Computed values

r2SCAN+rVV10 predicts that the reaction O-BMe2* + NH3 → O-BMe(NH2)* + CH4 (co-reactant's ligand exchange; following O-H* + BMe3 → O-BMe2* + CH4; the grafted B is bonded to one O of the surface) on α-cristobalite SiO2(101) with 4.9 single silanols per nm² (1.63 nm² cell) (remark: charges from the smooth valence density) has a Bader atomic charge on the reacting O centre at the saddle point of -1.50 e, a Bader atomic charge on the reacting B centre at the saddle point of 2.14 e, a Bader atomic charge on the reacting C centre at the saddle point of -0.55 e and a Bader atomic charge on the reacting N centre at the saddle point of -1.52 e. r2SCAN+rVV10 gives the reaction O-H* + TiCl4 → O-TiCl3* + HCl (first ligand exchange) on hydroxylated bixbyite Y2O3(111), with 3.1 bridging OH per nm² (1.94 nm² cell) a Bader net atomic charge on the reacting O atom, transition state of -1.10 e, a Bader net atomic charge on the reacting H atom, transition state of 0.47 e, a Bader net atomic charge on the reacting Ti atom, transition state of 2.14 e and a Bader net atomic charge on the reacting Cl atom, transition state of -0.54 e.